Computed values

When B-site Zr (Zr$_{\mathrm{B}}$) in BN (boron nitride) (F$\bar{4}$3m, no. 216) (charge state q = 0, spin S = 1/2, defect density 1×10²⁰ cm⁻³) is calculated with PBEsol (partly with r²SCAN force constants) + T-matrix and Boltzmann transport (remark: the same calculation in r2SCAN missed its lab check; leaves out scattering by the defect's spin or reorientation; from a small supercell, whose images affect the defect strongly; the force constants are rough; sensitive to a small gap between the defect's levels), the κ$_L$ at 200 K is 298 W m⁻¹ K⁻¹, the κ$_L$ at 400 K is 249 W m⁻¹ K⁻¹ and the κ$_L$ at 600 K is 225 W m⁻¹ K⁻¹.
We ran r²SCAN + T-matrix and Boltzmann transport on the Al interstitial (Al$_{\mathrm{i}}$) in beta-gallium oxide (C2/m, no. 12) (defects of charge +3 at 1×10²⁰ cm⁻³, no scattering by free electrons or holes, mean over crystal directions) (remark: this method missed its lab check on dopants that give free carriers; the defect's scattering is probably a little low) and found that its κ$_L$ at 200 K is 18.0 W m⁻¹ K⁻¹, its κ$_L$ at 400 K is 9.82 W m⁻¹ K⁻¹ and its κ$_L$ at 600 K is 6.96 W m⁻¹ K⁻¹.
When the Cu interstitial (Cu$_{\mathrm{i}}$) in c-silicon (charge state q = 0, spin S = 1/2, defect density 1×10²⁰ cm⁻³) is calculated with PBEsol (partly with r²SCAN force constants) + T-matrix and Boltzmann transport (remark: the same calculation in r2SCAN missed its lab check; leaves out scattering by the defect's spin or reorientation; sensitive to a small gap between the defect's levels), the κ$_L$ at 200 K is 91.8 W m⁻¹ K⁻¹, the κ$_L$ at 400 K is 50.7 W m⁻¹ K⁻¹ and the κ$_L$ at 600 K is 35.5 W m⁻¹ K⁻¹.
When Zn-site Sr (Sr$_{\mathrm{Zn}}$) in wurtzite zinc oxide (P6$_3$mc, no. 186) (uncharged defects at 1E20/cm3, mean over crystal directions) is calculated with PBEsol (partly with r²SCAN force constants) + T-matrix and Boltzmann transport (remark: the same calculation in r2SCAN missed its lab check), the κ$_L$ at 200 K is 42.8 W m⁻¹ K⁻¹, the κ$_L$ at 400 K is 22.1 W m⁻¹ K⁻¹ and the κ$_L$ at 600 K is 14.5 W m⁻¹ K⁻¹.
We ran HSE06 (partly with r²SCAN force constants) + T-matrix and Boltzmann transport on Si-site W (W$_{\mathrm{Si}}$) in 3C-silicon carbide (charge state 0, 2 unpaired spins, defect concentration 1e20 cm⁻³) (remark: the same calculation in r2SCAN missed its lab check; leaves out scattering by the defect's spin or reorientation; from a small supercell, whose images affect the defect strongly) and found that its κ$_L$ at 200 K is 218 W m⁻¹ K⁻¹, its κ$_L$ at 400 K is 156 W m⁻¹ K⁻¹ and its κ$_L$ at 600 K is 119 W m⁻¹ K⁻¹.